DFT results

Q: What does HSE06 give for tetragonal lithium uranium neptunium nitride Li2UNpN4 (I-4m2, no. 119)?
A: The calculated band gap is 2.0 eV.

Q: What does r²SCAN+rVV10 give for CsNaPtCl6 (P312)?
A: The volume is 32 Å³/atom.

Task: estimate the HSE06 result for triclinic strontium copper fluoride Sr2CuF8 (P-1, no. 2).
Answer: calculated band gap 2.9 eV

Q: What does r2SCAN give for rhombohedral C2Hf4Te (R-3m, no. 166)?
A: The states at the Fermi level is 0.49 per eV per atom.

Task: estimate the r2SCAN result for tetragonal Ti4MnBi2 intermetallic (I4/mcm, no. 140).
Answer: field gradient Vzz (Ti) 2.05 ×10²¹ V/m², field gradient's asymmetry (Ti) 0.09, quadrupole coupling size (Ti) 12.3 MHz, highest NQR line (Ti) 2.63 MHz, field gradient Vzz (Mn) -1.33 ×10²¹ V/m² and field gradient's asymmetry (Mn) 0.00

Q: What does r2SCAN give for cubic ScRhCuZn intermetallic (F-43m, no. 216)?
A: The states at the Fermi level per eV per atom of its element (Sc 3d) is 0.69, the states at the Fermi level per eV per atom of its element (Rh 4d) is 0.52, the states at the Fermi level per eV per atom of its element (Cu 3d) is 0.10 and the states at the Fermi level per eV per atom of its element (Zn 3d) is 0.010.

Q: What does r²SCAN+rVV10 give for Sr3Ga2Sb4 (C2/c)?
A: The electron mass (along b) is 0.26 m_e, the electron mass (at 2° from c) is 0.49 m_e and the electron mass (at 2° from the normal to the bc plane) is 0.65 m_e.

Task: estimate the r2SCAN result for GdRhTe (F-43m).
Answer: net moment 2.3 μB/atom

Task: estimate the r2SCAN result for Na4Lu(CO3)3F (Cc).
Answer: electrons per atom (filled shells, O 2p) 4.8, band centre from the valence band top (filled shells, O 2p) -3.24 eV, electrons per atom (filled shells, F 2p) 5.7 and band centre from the valence band top (filled shells, F 2p) -3.54 eV

Q: What does r2SCAN give for tetragonal Mg2ZrZn intermetallic (P4mm, no. 99)?
A: The interband ε2 (0.5 eV) is 42, the interband ε2 (0.75 eV) is 37, the interband ε2 (1 eV) is 37, the interband ε2 (1.25 eV) is 33, the interband ε2 (1.5 eV) is 26 and the interband ε2 (2 eV) is 26.

Task: estimate the r2SCAN result for Mg14ZnSb (P-6m2).
Answer: energy of formation 0.0 eV/atom

Q: What does r2SCAN give for orthorhombic CaAu10Ga2 intermetallic (Fmmm, no. 69)?
A: The states at the Fermi level per eV per atom of its element (Ca 3d) is 0.20, the states at the Fermi level per eV per atom of its element (Au 5d) is 0.076, the states at the Fermi level per eV per atom of its element (Ga 4s) is 0.11 and the states at the Fermi level per eV per atom of its element (Ga 4p) is 0.32.

Q: What does r2SCAN give for Hf3Zr4Co2 (C2/m)?
A: The absorption of a small sphere in water (400 to 700 nm) is 14 μm²/μm³ and the absorption of a small sphere in water (700 to 1350 nm) is 4.9 μm²/μm³.

Task: estimate the r2SCAN result for Pb3Cu3(PO4)4 (C2/c).
Answer: electron density of states mass 9.0 m_e, effective density of conduction states at 300 K 6.8e+20 per cm³, distance to the next conduction band of its spin 0.00 eV, distance to the conduction bottom of the other spin 0.10 eV, hole mass 6.2 m_e and hole density of states mass 6.5 m_e

Q: What does r²SCAN shifted to the HSE06 gap give for rhombohedral lithium palladium oxide Li8PdO6 (R-3, no. 148)?
A: The refractive index at 589 nm (across c) is 2.09 and the refractive index at 589 nm (along c) is 2.14.

Q: What does r2SCAN give for tetragonal hafnium titanium aluminum nitride Hf2TiAlN (P4/mmm, no. 123)?
A: The volume is 16 Å³/atom.

Q: What does r2SCAN give for monoclinic Y3Cu2Ga4 intermetallic (C2/m, no. 12) (remark: metallic, and in good metals electrons carry most of the heat)?
A: The bulk over shear modulus is 1.49, the longitudinal sound speed is 5.01 km/s, the transverse sound speed is 2.98 km/s, the mean sound speed is 3.30 km/s, the Debye temperature is 365 K and the minimum lattice thermal conductivity is 0.84 W/(m K).

Q: What does r²SCAN+rVV10 give for monoclinic Ba6S3Se2Te (C2/m, no. 12)?
A: The mean electron mass is 0.43 m_e.

Q: What does r2SCAN give for orthorhombic holmium osmium boride Ho2OsB6 (Pbam, no. 55)?
A: The states at the Fermi level is 0.068 per eV per atom.

Q: What does r2SCAN give for α-O7P2Sr2?
A: The hole mass (along b) is 1.9 m_e and the hole mass (along a) is 2.4 m_e.

Task: estimate the r2SCAN result for monoclinic lanthanum copper oxide LaCuO3 (P21/c, no. 14).
Answer: electrons per atom (filled shells, O 2p) 4.8 and band centre from the valence band top (filled shells, O 2p) -2.34 eV

Q: What does r2SCAN give for hexagonal palladium tin antimonide Pd6Sn2Sb (P-62m, no. 189)?
A: The permittivity at 633 nm (ε1) is -5.1 and the permittivity at 633 nm (ε2) is 20.

Task: estimate the HSE06 result for tetragonal rubidium rhodium oxide Rb4RhO4 (I4/m, no. 87).
Answer: calculated least direct gap 2.55 eV

Task: estimate the r²SCAN shifted to the HSE06 gap result for orthorhombic O4SSiY2 (Pbcm, no. 57).
Answer: refractive index at long wavelengths 2.05, electronic permittivity 4.18, refractive index at 589 nm 2.10, birefringence at long wavelengths 0.009, birefringence at 589 nm 0.012 and Abbe number 25